{"formula": "a single Co adatom on α-cristobalite SiO2(101) with 4.9 single silanols per nm²", "case": "unreacted with the surface", "xc": "rev-vdW-DF2", "remark": "the same calculation in r2SCAN+rVV10 missed its lab check", "−E_ads, relative to the free atom (positive for stable adsorption) [eV]": 0.65}
{"formula": "monoclinic HfO₂", "case": "V_O-N_O, on the O site with 3 Hf neighbours at a mean 2.08 Å and the O site with 3 Hf neighbours at a mean 2.08 Å, net spin 0 μB at charge +3 and 1 μB at charge +2, in a metastable form at charge +2", "xc": "HISS", "remark": "one charge is never the lowest (negative U)", "mass-weighted displacement ΔQ between charge states +3 and +2 [amu^½ Å]": 3.64, "largest atomic displacement between the +3 and +2 charge states [Å]": 0.22}